Calculated properties

Y<sub>2</sub>PdGa (P2<sub>1</sub>/m); DFT (r2SCAN); coherence length without defects in r2SCAN: 1286 nm; London penetration depth without defects in r2SCAN: 83 nm; product of λ and the phonons' mean square energy in r2SCAN: 77 meV²; logarithmic mean energy of the phonons that couple in r2SCAN: 11.2 meV
CaAgIn<sub>4</sub> (Cmcm); DFT (r2SCAN); coherence length without defects in r2SCAN: 1617 nm; London penetration depth without defects in r2SCAN: 53 nm; product of λ and the phonons' mean square energy in r2SCAN: 46 meV²; logarithmic mean energy of the phonons that couple in r2SCAN: 7.1 meV; depairing current density without defects: 2.26 MA/cm²
HfCu<sub>4</sub>Ag (F-43m); DFT (r2SCAN); coherence length without defects in r2SCAN: 1137 nm; London penetration depth without defects in r2SCAN: 52 nm; product of λ and the phonons' mean square energy in r2SCAN: 113 meV²; logarithmic mean energy of the phonons that couple in r2SCAN: 14.3 meV
V3Cr2B6 (Cmmm); DFT (r2SCAN); coherence length without defects in r2SCAN: 526 nm; London penetration depth without defects in r2SCAN: 56 nm; product of λ and the phonons' mean square energy in r2SCAN: 890 meV²; logarithmic mean energy of the phonons that couple: 40.0 meV